Simulation summary

CoO₆Pb₂Te (space group R-3, No. 148); r2SCAN+U shifted to the HSE06 gap; zero-frequency electronic refractive index 2.28; ε_inf 5.20; index of refraction at 589 nm 2.36; Δn(λ → ∞) 0.009; 589 nm birefringence 0.012; Abbe number 23
I₄Na₂Pb (space group Cmmm, No. 65); r2SCAN+rVV10 shifted to the HSE06 gap; zero-frequency electronic refractive index 2.13; ε_inf 4.55; index of refraction at 589 nm 2.25; Δn(λ → ∞) 0.016; 589 nm birefringence 0.023; Abbe number 13
CsLiY2S4 (space group Cmcm); r2SCAN+rVV10 shifted to the HSE06 gap; zero-frequency electronic refractive index 2.23; ε_inf 4.99; index of refraction at 589 nm 2.34; Δn(λ → ∞) 0.039; 589 nm birefringence 0.052; Abbe number 15
Br₄La₄O₃ (space group Pmm2, No. 25); r2SCAN shifted to the HSE06 gap; zero-frequency electronic refractive index 2.41; ε_inf 5.82; index of refraction at 589 nm 1.79; Δn(λ → ∞) 0.113; 589 nm birefringence 0.789; photon energy hν at the 1 per micron onset of direct absorption 1.65 eV